Computed values

| crystal | case | method | theoretical minimum vertical band gap [eV] |
|---|---|---|---|
| WTe2 | sheet | HSE06@PBE | 1.737 |